Simulation summary

Ba2Cu2Te2S (C2/m) by r2SCAN+rVV10 => G 22.8 GPa, Young's modulus 58.8 GPa, Poisson ratio (ν) 0.29, mass density 6.01 g/cm^3, modulus of hydrostatic compression 46.3 GPa, universal elastic anisotropy (AU) 0.76
trigonal Cr1 Ga2 Te4 (P-3m1) by r2SCAN+rVV10 => barycentre of the filled part of the Te 5s band referenced to the Fermi energy -12.20 eV, Te 5p orbital occupancy per atom 4.3, barycentre of the filled part of the Te 5p band referenced to the Fermi energy -3.73 eV
monoclinic Al1 Sr1 Zn1 (C2/m) by DFT-r2SCAN => unscreened free-carrier plasma energy ħω_p 3.91 eV, lowest unscreened intraband plasma energy over electric-field directions 3.10 eV, position of the lowest plasmon resonance 11.53 eV, localised surface plasmon Q factor (−ε1/ε2) for 633 nm light 0.04, percentage of solar radiation absorbed by an opaque slab 41 %, VLT (10 nm film) 22 %
hexagonal Ir5 La1 (P6/mmm) by DFT-r2SCAN => CIELAB lightness L* 85, CIELAB a* -1, color parameter b* 5, chroma C* 5
triclinic N2 O2 S4 (P-1) by DFT-r2SCAN => r2SCAN band gap without spin-orbit coupling 2.11 eV
orthorhombic Al3 Hf2 Ir2 Ni1 Zr1 (Amm2) by DFT-r2SCAN => mean Hf Bader volume 13.4 Å^3, mean Zr Bader volume 13.4 Å^3, mean Ni Bader volume 25.0 Å^3, mean Ir Bader volume 28.6 Å^3, mean Al Bader volume 9.0 Å^3
monoclinic Ag3 Ca2 Cl8 (C2/m) by r2SCAN+rVV10 => closest Ag–Cl contact distance 2.57 angstrom, closest Ca–Cl contact distance 2.68 angstrom
tetragonal Ag2 Mo1 Pd5 (I4/mmm) by DFT-r2SCAN => mean atomic volume 15.5 A^3/atom